First-principles data

formula, space group, case, method, result
intermetallic Ti2Ni, Fd-3m, -, SOGGA11, density of states N(E) averaged over approximately EF ± 0.4 eV 1.518 states/eV per atom
titanium cobalt nickel silicide (TiCoNi2Si2), P21/m, "(100) surface plane, d_slab = 11.4 Å", r2SCAN, E_surf 2.01 J/m2